Crystal & Space group & Case & Method & Remark & Result \\
\hline
clean GaN(10$\bar{1}$0) & - & surface Ga atom (bonded to 3 N, and to C of the adsorbate; 0.1 Å above the adsorbate-free surface's top heavy atom; one of 2 alike) beside reacted AlMe3 (split into CH3Al (on Ga and N) and 2 × CH3 (on Ga)), coverage 1.01 × 10¹⁴ cm⁻² & r2SCAN ΔSCF on r2SCAN+rVV10 geometries & its lab check passed, but had no case like this; other products may be lower & gallium 2p3/2 core-electron binding energy shift (ΔCEBE) from the same level in the substrate 0.03 eV; initial-state Ga 2p3/2 chemical shift referenced to the substrate signal -0.06 eV; Ga 2p3/2 core-level shift from the substrate line (final-state part only) 0.09 eV \\
IGZO (InGaZnO$_{4}$) & #10 & tin dopant on a gallium site next to a gallium monovacancy, no cation disorder, net spin moment per supercell 1 μB in charge state -1 and 0 μB in charge state -2 & HSE06 hybrid DFT & one charge is never the lowest (negative U); such values missed their lab check & E(q = -1, R$_{eq}$ of q = -2) − E(q = -1, R$_{eq}$ of q = -1) 0.75 eV; Huang–Rhys factor in charge state -1, starting from the geometry of charge state -2 25; effective harmonic phonon energy of the q = -1 potential energy curve in the -1/-2 configuration coordinate diagram 23 meV; E(q = -2, R$_{eq}$ of q = -1) − E(q = -2, R$_{eq}$ of q = -2) 1.18 eV; Huang–Rhys factor in charge state -2, starting from the geometry of charge state -1 35; effective harmonic phonon energy of the q = -2 potential energy curve in the -1/-2 configuration coordinate diagram 30 meV \\
clean (110) surface of GaAs following HBr adsorption to a coverage of 2.2 molecules/nm² & - & removal of one surface atom as GaBr(g), 1.35 nm² supercell & HSE06//r2SCAN+rVV10 & not checked against measurements; an upper bound & lowest removal energy found among the sites, with any ligands supplied by the surface 2.52 eV \\
amorphous InGaZnO$_{4}$ capped with amorphous Al$_{2}$O$_{3}$ & - & Ga atom (bonded to 6 O at 1.88 to 2.11 Å; bonded to the added O; 5.4 Å into the amorphous InGaZnO4 from the interface) at interstitial O (charge -2; 6.4 Å into the amorphous InGaZnO4 from the interface) in a stack & PBEsol ΔSCF on HSE06 geometries & atoms' shifts narrowly missed their lab check; one small model of the interface; includes a wider rearrangement of the stack & change in the same atom's Ga 2p binding energy on introducing the defect -0.73 eV; initial-state term of ΔE$_{B}$(Ga 2p) relative to the same atom in the defect-free model -0.80 eV; final-state contribution to the Ga 2p core-level shift relative to the same atom without the defect 0.07 eV \\
Si$_{3}$N$_{4}$/GaN structure with polar interfaces & - & N atom (bonded to 1 N at 1.52 Å, 2 Si at 1.90 to 1.92 Å and 1 Ga at 2.14 Å; 0.0 Å from the defect's centre; 1.4 Å into the amorphous Si3N4 from the interface at the Ga face (0001) of GaN) at an N dangling bond (backed by two Si and one Ga) (charge +1; 1.4 Å into the amorphous Si3N4 from the interface at the Ga face (0001) of GaN) in a stack & HSE06 ΔSCF & atoms' shifts narrowly missed their lab check; one small model of the interface; includes this model's interface dipole & N 1s BE shift (reference: mean line position inside defect-free GaN) 2.76 eV \\
Ge & Fd-3m & cleavage on the (111) plane, cut between atomic planes 2.46 Å apart & HSE06 on r2SCAN geometries & not checked against measurements & ideal work of separation to form two surfaces relaxed with (1×1) periodicity 2.50 J/m2 \\
gallium phosphide (GaP) & - & magnesium dopant on a gallium site next to a phosphorus monovacancy, charge -3, spin 1/2, about Cs symmetry, nucleus: P with 4 Ga at 2.35 to 2.45 Å, 2.45 Å from the atom with the most spin, mean of 2 alike & HSE06 hybrid DFT & - & net spin within the atom's Voronoi cell 0.016 electrons; PAW-sphere s spin population of the atom 0.001 electrons; p-orbital spin population in the atom's PAW sphere 0.005 electrons; atomic d spin population ρ$_{d}$ (PAW sphere) 0.001 electrons \\
CoSi$_{2}$(111) without adsorbates, its outer trilayer consisting of one Co plane between two Si planes & - & C atom (in C4CoO4; bonded to O and Co; C-O 1.14 Å, C-Co 1.78 Å; one of 4 alike) of reacted Co2(CO)8 (split into 2 × C4CoO4 (on Co and Si)), coverage 0.91 × 10¹⁴ cm⁻² & PBEsol ΔSCF on r2SCAN+rVV10 geometries & not checked against measurements; other products may be lower & core-level C 1s binding-energy shift (relative to C bonded to O and Co in gaseous Co2(CO)8, a mean over 6 such atoms, after adding the adsorbate-free surface's work function) -1.93 eV \\
HBr adsorbed on Mo(321) already carrying 7.2 Br adatoms per square nanometre & - & supercell area of 1.11 nm² & rev-vdW-DF2 & - & smallest bond length between Br of the adsorbate and Mo of the surface 2.81 Å; internal Br-H bond length of the adsorbate 1.47 Å \\
clean NiSi(010) (Pnma setting, b the shortest axis) & - & Cl atom (bonded to Si) of intact adsorbed SiCl2, coverage 0.89 × 10¹⁴ cm⁻² & RPBE ΔSCF on r2SCAN+rVV10 geometries & its lab check passed, but had no case like this; the thin slab distorts; the surface is metastable, as it has a lower form; at best metastable, as a reacted form is lower & E$_{B}$(Cl 2p3/2) (E$_{F}$ = 0, calibrated to one experimental line) 199.15 eV \\
PtAl2 & Fm-3m & Ta migration by the vacancy mechanism, on Al's site, paired with a vacancy of Al, rich limits set by the pure elements or spontaneous vacancies, ignoring other compounds & RPBE on r2SCAN geometries & the same calculation in r2SCAN missed its lab check; diffusion in real samples may be far faster & E$_{a}$ for diffusion, equilibrium c$_{v}$, Pt-rich 2.01 eV; E$_{a}$ for diffusion, equilibrium c$_{v}$, Al-rich 3.33 eV \\
hexagonal boron nitride & - & aluminum dopant on a boron site next to an oxygen dopant on a nitrogen site, at the measured lattice, charge 0, spin 1/2, about Cs symmetry, nucleus: N with 2 B at 1.40 to 1.42 Å and 1 Al at 1.78 Å, 3.66 Å from the atom with the most spin, mean of 2 alike & HSE06 hybrid DFT & - & ¹⁴N Fermi contact hyperfine constant 2.67 MHz; nitrogen-14 anisotropic hyperfine parameter (A∥ − a)/2 0.46 MHz; e²Qq/h (¹⁴N) -1.83 MHz; asymmetry parameter η 0.14; net spin within the atom's Voronoi cell 0.007 electrons; PAW-sphere s spin population of the atom 0.001 electrons \\
sinoite (disilicon dinitride oxide) & - & antimony dopant on a silicon site, net spin moment: 0 μB for charge -1, 1 μB for charge -2 & HISS + one-dimensional multiphonon theory with HSE06 coupling & one charge is never the lowest (negative U); the same atoms are lower as another defect; depends on where the coupling is taken; such values missed their lab check badly, and real capture can be far faster & electron capture cross-section σ$_{n}$ at 300 K via direct multiphonon emission, defect charge q = -1 before capture 2.9e-20 cm² \\
Ir(CH2CHCH2)3 adsorbed on Ir(111) precovered with 1.9 CH2CHCH2 per nm² & - & 1.61 nm² cell & r2SCAN+rVV10//rev-vdW-DF2 & the same calculation in rev-vdW-DF2 missed its lab check on clean surfaces & E$_{ads}$ (negative if bound) -1.41 eV \\
amorphous multicomponent oxide with In, Ga and Zn cations in a mole ratio of 2:1:3 & - & O atom (bonded to 4 Zn; 3.19 Å from the defect) at an O vacancy holding one H (charge -1; as H on metal; the missing O was bonded to 1 In and 3 Zn; nearest metals Zn at 2.0 Å, Zn at 2.2 Å, In at 2.2 Å, Zn at 2.4 Å and Zn at 3.2 Å) & r2SCAN meta-GGA & not checked against measurements; a learned potential made the glass; it may ionize in a larger cell; metals trap two of the electrons, and in HSE06 such forms are almost never as stable as charge +1; without the cell's charged background, about 0.2 eV higher per unit of positive charge; with the core hole its sign may differ & initial-state contribution to the O 1s binding energy shift from the average over O atoms in the defect-free film 0.08 eV; initial-state O 1s core-level binding energy shift relative to the same atom in the defect-free structure 0.23 eV \\
rutile titanium dioxide & #136 & gallium dopant on a titanium site, net spin moment: 2 μB for charge +1, 1 μB for charge 0 & DD-r2SCAN & depends on the cell's size; such values missed their lab check & effective harmonic phonon energy of the q = +1 potential energy curve in the +1/0 configuration coordinate diagram 29 meV; E(q = 0, R$_{eq}$ of q = +1) − E(q = 0, R$_{eq}$ of q = 0) 1.36 eV; Huang–Rhys factor in charge state 0, starting from the geometry of charge state +1 36; effective harmonic phonon energy of the q = 0 potential energy curve in the +1/0 configuration coordinate diagram 33 meV; full width at half maximum of the emission band at 0 K for electron capture at charge +1 0.53 eV \\